compound; space group; method; remark; energy of mixing ΔE_mix (reference states: TiCo and TiNi, both in space group Cmcm) [meV/atom]
Ti4Co3Ni; Amm2, orthorhombic; HSEsol; doubtful: it includes the strain energy of another functional's geometry; 33.72
Ti4CoNi3; Amm2, orthorhombic; HSEsol; doubtful: it includes the strain energy of another functional's geometry; 16.36